Computed values

With HSE, we obtain for Mg2Hf2Pd (space group I4/mmm) an enthalpy of formation of -0.15 eV/atom. With MS0, we obtain for LaCuOS (space group Cmme, No. 67) an enthalpy of formation of -2.16 eV/atom.